First-principles data

Formula, Space group, System, Functional, Density of states within about 0.2 eV of the Fermi energy [states/eV per atom], ⟨σ∥⟩ (tension positive) [GPa]
Bi₂Pt, "I4/mmm, #139", ε_biax = +2% in the (001) plane, PBE+D3(BJ), 0.451, 1.933